Simulation summary

| Crystal | Space group | Case | Theory | Remark | Acceptor energy level E<sub>A</sub> measured from the top of the valence band [eV] | Energy separation between the deepest defect level and the nearest band edge [eV] |
|---|---|---|---|---|---|---|
| AlSi<sub>3</sub>C<sub>3</sub>N | #156 | aluminum on the silicon site | a hydrogen-like model (on r2SCAN's band mass) | a hydrogen-like estimate | 0.16 | 0.16 |